crystal, space group, case, observed, functional, remark, low-frequency dielectric constant
defect chalcopyrite magnesium gallium selenide, -, -, -, PBEsol, -, 10
monoclinic BaLi2HfSe3S, Cm, -, -, PBEsol, -, 10
CsPbO6I, P312, -, -, PBEsol, -, 9
monoclinic lithium metatantalate, C2/m, -, LiTaO3 (R3c): static permittivity 41, PBEsol, -, 35
rhombohedral Li2MgZnH6, R3, -, -, PBEsol, -, 14
half-Heusler TiNiSi, -, -, -, PBEsol, doubtful, 28
orthorhombic Lu2HfO5, Cmcm, -, -, PBEsol, -, 12
monoclinic CsRb2NbSe3Te, Cm, -, -, PBEsol, -, 8
Ca2AgO6I, R3, +4.5% uniaxial strain along [1-100], -, PBEsol, -, 10
rhombohedral RaB2H6, R3m, -, -, PBEsol, -, 8
triclinic SrCu2SiS3Se, P1, -0.8% biaxial strain in the (001) plane, -, PBEsol, -, 13
rhombohedral TeSeO6, R-3, -, -, PBEsol, doubtful, 20